DFT results

compound & symmetry & functional & formation energy per atom [eV per atom] \\
\hline
Sr2Ca2BiSbO & I4mm & r2SCAN+rVV10 & -1.86 \\